Calculated properties

trigonal InTi₃S₆ in P3̄m1, Cl incorporated on the S sublattice (Cl_S) (site 1 of 3), 1 out of 24; rVV10; N(E) within ~0.4 eV of EF: 0.493 states/eV per atom
cubic RuWTa₂ in Fm3̄m; N12 (remark: doubtful); N(E) within ~0.4 eV of EF: 0.469 states/eV per atom
MgCd7Se6Te2 in C2, neutral Cd-on-Te antisite, 32-atom cell, from the pure elements; r2SCAN+D3(BJ)-ATM (remark: doubtful: it includes the strain energy of another functional's geometry); defect formation energy: 3.02 eV
(100)-oriented monoclinic FeCaO₂Cl surface in C2/m, film thickness 9.4 Å; DFT (PBEsol) (remark: not the ground state); magnetic moment per atom: 0.80 μ_B/atom
tetragonal RhMnBaAs₂ in I4̄m2; DFT (PBEsol); atomic volume: 20.4 Å³ per atom
m-GaTe, Hg incorporated on the Ga sublattice (Hg_Ga) (site 1 of 3), 5.56% Hg doping; r2SCAN+D3(BJ); a-axis lattice constant: 17.49 Å; unit cell dimension b: 4.112 Å; c: 10.62 Å; average distance from the dopant site to its 4 nearest neighbors: 2.788 Å; change in average atomic volume: 0.424 %
(100)-oriented tetragonal ZnLaPO surface in P4/nmm, film thickness 10.0 Å; r2SCAN meta-GGA; ionization potential: 3.96 eV
tetragonal VZrF₆ in I4/mmm, neutral Zr monovacancy (v_Zr), 32 atoms per supercell; r2SCAN meta-GGA (remark: doubtful: the moment doesn't fit the electron count, so bands are partly filled on this k-mesh); calculated width of the largest electronic gap close to EF: 2.248 eV; calculated gap between the highest occupied and lowest unoccupied levels: 0.000 eV
orthorhombic Pd₂Sc₅As in Fmmm, neutral As monovacancy (V_As), 32-atom supercell, referenced to the pure elements; r2SCAN meta-GGA; defect formation energy: 4.25 eV
cubic HfCa₆O₈ in Fm3̄m; mBJ; hole effective mass (harmonic mean over directions): 1.957 m_e
tetragonal GaCuBe₂Te₄ in I4̄2m, In incorporated on the Ga sublattice (In_Ga), 1 out of 4; DFT (PBEsol); ΔE_sub: 0.23 eV
Mo2GaC MAX phase in P63/mmc, Ru substituting for Mo, 1 in 16; HSE06 hybrid DFT; N(E) within ~0.4 eV of EF: 0.422 states/eV per atom
rhombohedral BiSrO₃ in R3, neutral Li interstitial (Liᵢ), 30-atom supercell, referenced to the pure elements; optB88-vdW (remark: doubtful: it includes the strain energy of another functional's geometry); defect formation energy: -1.79 eV
Mn3ZnF8 in C222, neutral F vacancy (site 2 of 3), 36-atom cell, from the pure elements; DFT (PBEsol) (remark: not the ground state); defect formation energy: 5.16 eV
orthorhombic MnCaSrSe₃ in Cmcm; r2SCAN+rVV10 (remark: not the ground state); calculated width of the largest electronic gap close to EF: 1.370 eV; calculated gap between the highest occupied and lowest unoccupied levels: 1.370 eV
Chevrel-phase Mo₃Se₄, Te incorporated on the Se sublattice (Te_Se) (3-fold site), 3.12% Te doping; HSE06 hybrid DFT (remark: doubtful); calculated gap between the highest occupied and lowest unoccupied levels: 0.220 eV
monoclinic ZnCdGeO₄ in Cm; r2SCAN meta-GGA; a-axis lattice constant: 17.03 Å; unit cell dimension b: 3.205 Å; c: 6.077 Å; conventional-cell β: 98.28 °
tetragonal AgZrMg in P4/nmm; HSE12; calculated bandgap: 0.00 eV
tetragonal ZnMn₂V in P4/mmm, neutral vanadium on the Zn site, 32 atoms per supercell; r2SCAN meta-GGA (remark: doubtful); N(E) within ~0.4 eV of EF: 0.459 states/eV per atom; degree of spin polarisation around EF: 0.68 %; total magnetic moment per cell: 30.61 μ_B; maximum spin magnetic moment on a single atom: 3.455 μ_B
orthorhombic Y₂Ge₃ in Immm; r2SCAN meta-GGA; N(E) within ~0.2 eV of EF: 0.335 states/eV per atom
monoclinic GaAl₁₅Ti₄Hf₄ in Cm, distant pair; r2SCAN+SOC; N(E) within ~0.4 eV of EF: 0.367 states/eV per atom
tetragonal CrRb₃O₈ in I4̄2m, Mn incorporated on the Cr sublattice (Mn_Cr), 1 out of 4; HSE06 hybrid DFT; ΔE_sub: 2.37 eV
Sc2Cu3Ga in R-3m, Li substituting for Ga, 1 in 4; r2SCAN+D3(BJ)-ATM; ΔE_sub: 1.61 eV
tetragonal Cu₆MgSi₂ in P4/mmm; rMS-RPBEl; N(E) within ~0.4 eV of EF: 0.287 states/eV per atom